First-principles data

| Compound | Case | Functional | Result |
|---|---|---|---|
| aqueous [Sc(HPO₄)(H₂O)₅]⁺ ion | pentagonal bipyramidal, singlet, ligand bound by 2 phosphoryl O, protonated at phosphoryl O; ligand, in any protonation state: phosphate | B3LYP-D4/C-PCM with 12 explicit outer waters | average Sc–O(phosphoryl) bond length 2.173 Å; mean Sc–O(H2O) bond length 2.203 Å; number of hydrogen bonds donated to outer-sphere water molecules 11; n_HB accepted from outer-shell waters 7 |
| [Sc(C₂H₅O₇P₂)(OH)(H₂O)₃]⁻(aq) | octahedral, singlet, ligand bound by 2 phosphoryl O, protonated at alcohol O and phosphoryl O; ligand, in any protonation state: 1-hydroxyethane-1,1-diphosphonate | B3LYP-D4/C-PCM with 12 explicit outer waters | average Sc–O(phosphoryl) bond length 2.059 Å; average Sc–OH bond length 2.021 Å; mean Sc–O(H2O) bond length 2.213 Å; number of hydrogen bonds donated to outer-sphere water molecules 6; n_HB accepted from outer-shell waters 10 |